Computed values

Q: What does r2SCAN+rVV10//rev-vdW-DF2 give for the reaction Ni(CH3N(CH3)CH2CHN(CH3)CH3)* → Ni* + CH3N(CH3)CH2CHN(CH3)CH3* on Ni-terminated δ-Ni2Si(100) (axes b < a < c) (remark: the same calculation in rev-vdW-DF2 missed its lab check)?
A: The activation energy (Ea) relative to the adsorbed reactant state is 0.86 eV.

Task: estimate the RPBE//rev-vdW-DF2 result for the reaction AlH2(N(CH3)3)* → AlH2* + N(CH3)3* on Ir(111).
Answer: activation energy (Ea) relative to the adsorbed reactant state 1.52 eV